{"formula": "Mg3Nb2O8", "sg": "C2/m", "case": "at 600 K", "xc": "r2SCAN", "frequency at 50% cumulative lattice thermal conductivity [cm⁻¹]": 79, "frequency at 90% cumulative lattice thermal conductivity [cm⁻¹]": 253}
{"formula": "Zn₂GaCr₃Se₈", "sg": "R3̄m", "case": "calculated at 300 K", "xc": "r2SCAN", "frequency at 50% cumulative lattice thermal conductivity [cm⁻¹]": 41, "frequency at 90% cumulative lattice thermal conductivity [cm⁻¹]": 114}